{"formula": "V2O5", "sg": "C2", "xc": "hybrid DFT (HSE06)", "magnetic moment [μB per atom]": 0.00}
{"formula": "orthorhombic CsCuHfSe2S", "sg": "Cmcm", "xc": "hybrid DFT (HSE06)", "magnetic moment [μB per atom]": 0.00}
{"formula": "trigonal LiRu3", "sg": "P-3m1", "xc": "DFT (r2SCAN)", "magnetic moment [μB per atom]": 0.00}
{"formula": "rhombohedral LiNi5Zn2GeAs", "sg": "R3m", "xc": "r²SCAN+rVV10", "magnetic moment [μB per atom]": 0.00}
{"formula": "tetragonal FeCoSb", "sg": "I4/m", "xc": "DFT (r2SCAN)", "magnetic moment [μB per atom]": 1.47}
{"formula": "tetragonal Ta2MoTe2", "sg": "I4/mmm", "xc": "r²SCAN+rVV10", "magnetic moment [μB per atom]": 0.00}
{"formula": "tetragonal CsScIr5Ge2", "sg": "P4/mmm", "xc": "DFT (r2SCAN)", "magnetic moment [μB per atom]": 0.00}
{"formula": "orthorhombic Hf3Si4SbTe", "sg": "Cmcm", "xc": "DFT (r2SCAN)", "magnetic moment [μB per atom]": 0.00}
{"formula": "Y5Hf3N8", "sg": "R-3m", "xc": "r²SCAN+rVV10", "magnetic moment [μB per atom]": 0.00}
{"formula": "rhombohedral Sr3Cd2As2Se2", "sg": "R-3m", "xc": "r²SCANh", "magnetic moment [μB per atom]": 0.00}
{"formula": "monoclinic Mg2RhHfTaO8", "sg": "C2", "xc": "hybrid DFT (HSE06)", "magnetic moment [μB per atom]": 0.00}
{"formula": "cubic Ca3CdO4", "sg": "Pm-3m", "xc": "DFT (r2SCAN)", "magnetic moment [μB per atom]": 0.00}
{"formula": "cubic In4GeS4", "sg": "Pa-3", "xc": "DFT (r2SCAN)", "magnetic moment [μB per atom]": 0.00}
{"formula": "tetragonal Pr3Sm2Ge3", "sg": "I4cm", "xc": "DFT (r2SCAN)", "remark": "4f moments left out; the magnetic order is undecided", "magnetic moment [μB per atom]": 0.31}
{"formula": "monoclinic Bi24Cu7MnO48", "sg": "C2", "xc": "r²SCAN+U", "remark": "the magnetic order is undecided", "magnetic moment [μB per atom]": 0.05}
{"formula": "BaAlSi", "sg": "P213", "xc": "DFT (r2SCAN)", "magnetic moment [μB per atom]": 0.00}
{"formula": "orthorhombic Ti2Ta2Re2AgIn", "sg": "Pmma", "xc": "DFT (r2SCAN)", "magnetic moment [μB per atom]": 0.00}
{"formula": "tetragonal Rb2Zr2Nb5O10", "sg": "I4/mmm", "xc": "DFT (r2SCAN)", "magnetic moment [μB per atom]": 0.00}
{"formula": "orthorhombic Fe7Au2Al", "sg": "Pmma", "xc": "DFT (r2SCAN)", "remark": "the magnetic order is undecided", "magnetic moment [μB per atom]": 1.88}
{"formula": "cubic SrCaNi4", "sg": "F-43m", "xc": "DFT (r2SCAN)", "remark": "the magnetic order is undecided", "magnetic moment [μB per atom]": 0.11}
{"formula": "La3Lu2Ga3O12", "sg": "Ia-3d", "xc": "DFT (r2SCAN)", "magnetic moment [μB per atom]": 0.00}
{"formula": "SrCa2N2", "sg": "Ibca", "xc": "r²SCAN+U", "magnetic moment [μB per atom]": 0.00}
{"formula": "TbMoSi", "sg": "P4/nmm", "xc": "DFT (r2SCAN)", "remark": "4f moments left out; the magnetic order is undecided", "magnetic moment [μB per atom]": 0.13}
{"formula": "tetragonal Pd2AuCd", "sg": "P4/mmm", "xc": "DFT (r2SCAN)", "magnetic moment [μB per atom]": 0.00}
{"formula": "trigonal Sc3B5Bi", "sg": "P-3m1", "xc": "DFT (r2SCAN)", "magnetic moment [μB per atom]": 0.00}
{"formula": "tetragonal Hf3Ge", "sg": "P42/n", "xc": "DFT (r2SCAN)", "magnetic moment [μB per atom]": 0.00}
{"formula": "cubic Mn7Ni5Al4", "sg": "P-43m", "xc": "DFT (r2SCAN)", "magnetic moment [μB per atom]": 0.39}
{"formula": "monoclinic NbReO6", "sg": "P21", "xc": "r²SCAN+rVV10", "magnetic moment [μB per atom]": 0.00}
{"formula": "orthorhombic Mg2CdZnS4", "sg": "Pmn21", "xc": "DFT (r2SCAN)", "magnetic moment [μB per atom]": 0.00}
{"formula": "tetragonal LaPd2Ge2", "sg": "I4/mmm", "xc": "DFT (r2SCAN)", "magnetic moment [μB per atom]": 0.00}
{"formula": "orthorhombic Ba3Al2P4", "sg": "Pnma", "xc": "DFT (r2SCAN)", "magnetic moment [μB per atom]": 0.00}
{"formula": "orthorhombic Ni11Pt20Cu4Au4Zn3", "sg": "Cmmm", "xc": "DFT (r2SCAN)", "remark": "the magnetic order is undecided", "magnetic moment [μB per atom]": 0.38}